Computed values

compound; case; functional; remark; ¹⁷O quadrupolar coupling constant C_Q [MHz]
amorphous In-Ga-Zn-O (In:Ga:Zn = 3:1:2); "O atom (bonded to 3 In and 1 Zn; 2.99 Å from the defect) at an O vacancy with one H 2.3 Å away (charge -1; as H on metal; the missing O was bonded to 3 In and 1 Ga; the metals nearest to the vacant site are Ga at 1.8 Å, In at 2.1 Å, In at 2.3 Å, In at 2.7 Å and Zn at 3.0 Å)"; LAK on r²SCAN geometries; "such values missed their lab check; a learned potential made the glass; the structure isn't a minimum in HSE06; it may ionize in a larger cell; metals trap two of the electrons, and in HSE06 such forms are almost never as stable as charge +1"; -2.42